Computed values

At the r²SCAN level, Y$_{2}$PS (space group R-3m, no. 166) shows a volume per atom of 22 A^3/atom.
At the anisotropic Eliashberg theory in r²SCAN level, Sc$_{2}$Mg$_{3}$Ni$_{2}$ (space group Cmmm, no. 65) shows an anisotropic Eliashberg Tc with the r2SCAN functional (incl. SOC correction, if any) of 0.1 K.
According to r²SCAN, CaLaMgTaO$_{6}$ (space group P2$_{1}$, no. 4) has a volume per atom of 12 A^3/atom.
According to r²SCAN, CdZn2S3 (space group Imm2) (temperature: 300) has a c-axis lattice thermal conductivity at 300 K from the Boltzmann transport equation with r2SCAN of 13.35 W m-1 K-1.
At the HSEsol level, lanthanum hafnate pyrochlore shows a volume per atom of 14 A^3/atom.
At the r²SCAN level, the (101) facet of Ca$_{3}$Ga$_{2}$Ge$_{2}$SiO$_{12}$ (space group I4$_{1}$/acd, no. 142) shows a surface formation energy of 1.6 J m-2.
At the r²SCAN level, the (20-25) facet of molybdenum triboride (space group R-3m, no. 166) shows a surface formation energy of 3.1 J m-2.
According to Boltzmann equation in r²SCAN, with O's mass set to 4, rock-salt strontium oxide (space group Fm-3m, no. 225) (temperature: 300, grain: 20, mass of: O, mass: 4.0) has an average lattice thermal conductivity at 300 K for a grain size of 20 nm (BTE, r2SCAN, atomic mass of one element modified) of 8.22 W m-1 K-1.
At the HSE06 level, potassium triniobate (space group P2$_{1}$/m, no. 11) shows a net magnetization of 0.0 Bohr magnetons per atom.
According to r²SCAN, Mn$_{3}$Al$_{4}$ (space group Immm, no. 71) (remark: the magnetic order is undecided) has a maximum local magnetic moment of 3.38 Bohr magnetons, a μ_0M_s of 0.00 T, a magnitude of the spin polarisation of the Fermi-level density of states of 0.00 % and a FM stabilisation energy against the most favourable competing order of -95 meV per magnetic atom.
According to r²SCAN with the coupling to phonons, Ti$_{2}$ZnGe$_{3}$ (space group Amm2, no. 38) has an electronic heat capacity coefficient γ$_{el}$ (r2SCAN functional) of 9.37 mJ/(mol K²).
At the r²SCAN+rVV10 level, AgAlSnS$_{4}$ (space group I-4, no. 82) shows a net magnetization of 0.0 Bohr magnetons per atom.
According to r²SCAN, the (111) facet of Rb$_{2}$InAlF$_{6}$ (space group Fm-3m, no. 225) has a surface formation energy of 0.1 J m-2.
At the r²SCAN+rVV10 level, Bi$_{2}$Sn$_{2}$Te$_{5}$ (space group P-3m1, no. 164) shows a formation enthalpy of -0.3 eV atom⁻¹.
According to r²SCAN, YRh$_{5}$ (space group P6/mmm, no. 191) has a net magnetization of 0.0 Bohr magnetons per atom.
At the r²SCANh level, Cu2SiTe3 (space group Cc) shows a calculated minimum direct band gap of 1.02 eV, a calculated E$_{g}$ (with SOC) of 0.77 eV, a crystallographic density D$_{x}$ of 5.74 g cm⁻³ and a formation energy with respect to competing phases of 7 meV/atom. As measured, Cu2SiTe3 (cubic or tetragonal) has a density of 5.47 g/cm³ (300 K).
At the strained cells' stresses (r²SCAN+rVV10) level, tetradymite-type Bi$_{2}$Te$_{2}$Se (temperature: 600, bands: hse06, carriers: electrons, doping: 19) shows a longitudinal elastic constant supplied to AMSET of 54 GPa.
At the r²SCAN+U, with PBEsol+U's ε∞ level, LiMnVF$_{6}$ (space group P321, no. 150) shows a g$_{33}$,max of 36.6 mV m/N, a largest squared coupling factor of the longitudinal thickness mode of 0.1 %, a largest squared coupling factor of the thickness-shear mode of 1.2 % and a (e$_{31}$,f²/ε)_max of 1.0 GPa.
According to r²SCAN, the (10-11) facet of ZrSn$_{2}$O$_{6}$ (space group P-31m, no. 162) has a surface formation energy of 1.2 J m-2.
According to HSE06, Zr$_{3}$SiO$_{8}$ (space group I-42m, no. 121) (remark: without LO-TO splitting) has a highest optical phonon frequency at Γ of 853 cm-1.
At the anisotropic Eliashberg theory in r²SCAN level, Pb2La4I3 (space group P-3m1) shows an anisotropic Eliashberg T$_{c}$ (r2SCAN) of 0.0 K.
According to r²SCAN, the (001) facet of In$_{8}$Sn (space group I4/mmm, no. 139) has an E$_{vac}$ − E$_{F}$ of 4.0 eV.
At the r²SCAN level, K$_{2}$ThS$_{3}$ (space group C2/m, no. 12) shows a formation enthalpy of -2.0 eV atom⁻¹.
At the Ziman's formula (on r²SCAN's electron-phonon coupling, with PBEsol's spin-orbit correction) level, HfMo$_{2}$B$_{2}$ (space group P4/mbm, no. 127) shows a d ln ρ$_{e}$-ph/dT at T = 300 K (r2SCAN, SOC-corrected where applicable) of 0.408 % per K.